Calculated properties

| compound | symmetry | case | method | remark | result |
|---|---|---|---|---|---|
| ordered Hf₀.₅Zr₀.₅O₂ | Pc, No. 7 | Sr–Ta defect pair (Sr_Hf–Ta_Hf), polar orthorhombic phase, Hf and Zr in alternate (001) planes, charge 0, spin 1/2, about C1 symmetry, nucleus: Hf with 7 O at 2.03 to 2.26 Å, 2.08 Å from the atom with the most spin | HSE06 | this charge is never the stable one | Voronoi atomic spin population ρ -0.014 electrons; s-orbital spin population in the atom's PAW sphere -0.001 electrons; site-projected net spin of p character (PAW sphere) -0.001 electrons; d-projected spin magnetization within the atom's PAW sphere -0.013 electrons |
| amorphous Ru₈₀P₂₀ with one Ru atom replaced by Ta | - | sample mean, one value per site | RPBE on r2SCAN geometries | not checked against measurements; a learned potential made the glass; sites were chosen for an easy hop of the host's atom | defect-pair binding energy with a neighbouring V_Ru (positive: attractive, negative: repulsive) 0.15 eV; Em into a neighbouring V_Ru 0.52 eV |
| Ta(CH₃O)₅* dissociation into Ta(CH₃O)₄* + CH₃O* on the nitrogen-terminated (101̄1) surface of ε-TaN | - | - | harmonic transition-state theory on r2SCAN+rVV10//rev-vdW-DF2 | the same calculation in rev-vdW-DF2 missed its lab check on barriers | base-10 logarithm of the forward reaction rate constant in s⁻¹ at 200 °C 7.6; base-10 logarithm of the forward reaction rate constant in s⁻¹ at 300 °C 8.5; base-10 logarithm of the forward reaction rate constant in s⁻¹ at 400 °C 9.1; base-10 logarithm of the per-site reverse rate constant in s⁻¹ at 300 °C and unit coverages -3.6; log10 of the reaction probability per gas-surface collision at 300 °C 0.0 |
| polar orthorhombic ZrO₂ (space group 29) with cation-site In at 6.25% and compensating O vacancies on 1.56% of the O sublattice | - | film orientation (001), biaxial strain -2%, one Zr₃₀In₂O₆₃ SQS, switching path: uniform, via tetragonal | LDA | the same calculation in r2SCAN+rVV10 missed its lab check; real films switch at far lower fields | Ec (intrinsic, max. path slope, forward) 9.5 MV/cm; intrinsic coercive field from max. dE/dP along the path, backward switching 9.2 MV/cm |
| aqueous cleavage of the Si-O bond of Si-OH at a corner of the cube Si8O12, whose other corners bear H (a cluster model of SiO2) by HF | - | 3 extra explicit H2O, [etchant] = 1 M, associative alternative to the lowest pathway found | r2SCAN-D4/SMD//B3LYP-D4 | this method missed its lab check | Gibbs energy of activation at 25 °C taken as the largest increase from the reactants or any preceding minimum 56.7 kJ/mol |
| uncovered (110) face of tungsten | - | surface W atom (bonded to H and 10 W; level with the adsorbate-free surface's top heavy atom; one of 2 alike) beside the adsorbed product of the step N2H4 → NHNH2* + H* (N2H4 dissociates at a bond to H), 0.88 nm⁻² coverage | r2SCAN on r2SCAN+rVV10 geometries | the product may have lower forms | Bader charge on W in the ground state 0.08 e; net Bader charge of the core-ionized tungsten atom, core-hole charge included -0.50 e; range (max − min) of W 4f7/2 shifts over like atoms in the initial-state approximation 0.05 eV |
| non-crystalline In–Ga–Zn oxide with [In]:[Ga]:[Zn] = 1:4:1 | - | O atom (bonded to 2 Ga and 1 Zn; to 2 Ga and 2 Zn without the defect; 2.93 Å from the defect) at an O vacancy holding two H (charge 0; as two H on metals; the missing O was bonded to 1 In, 1 Ga and 1 Zn; nearest metals Zn at 2.1 Å, Ga at 2.2 Å, In at 2.6 Å, Ga at 2.8 Å and Zn at 3.1 Å) | LAK on r2SCAN geometries | such values missed their lab check; a learned potential made the glass | ¹⁷O quadrupole coupling constant (C_Q) 4.52 MHz |
| monoclinic ZrO₂ | - | substitutional Ag on the Zr site, charge +2, spin 1/2, about C1 symmetry, nucleus: O with 3 Zr at 2.17 to 2.24 Å, with the most spin | HSE06 | a lower, rearranged state exists | principal component of A(¹⁷O) with the smallest absolute value 73.0 MHz; principal component of A(¹⁷O) with the second-largest magnitude 73.7 MHz; largest-magnitude principal value of the ¹⁷O hyperfine tensor -292 MHz; core correction A1c to the ¹⁷O Fermi-contact hyperfine coupling 105 MHz |